Simulation summary

- indium gallium zinc oxide (space group P2/m, No. 10), Ag-for-Ga substitution (AgGa), Ga and Zn ordered in rows, charge -1, spin 1/2, about Cs symmetry, nucleus: Zn with 5 O at 2.00 to 2.13 Å, 3.12 Å from the atom with the most spin, mean of 2 alike: HSE (remark: the isotropic part lacks core polarization) smallest-magnitude principal value of the ⁶⁷Zn hyperfine tensor -4.49 MHz, ⁶⁷Zn principal hyperfine coupling constant (intermediate in magnitude) -4.77 MHz, principal component of A(⁶⁷Zn) with the largest absolute value -4.85 MHz
- wurtzite ZnO (space group P63mc), In on Zn's site next to a vacancy of Zn, charge +1, spin 1, about Cs symmetry, nucleus: Zn with 4 O at 1.93 to 2.02 Å, 2.02 Å from the atom with the most spin, mean of 2 alike: HSE (remark: the isotropic part lacks core polarization) smallest-magnitude principal value of the ⁶⁷Zn hyperfine tensor -6.74 MHz, ⁶⁷Zn principal hyperfine coupling constant (intermediate in magnitude) -9.80 MHz, principal component of A(⁶⁷Zn) with the largest absolute value -10.2 MHz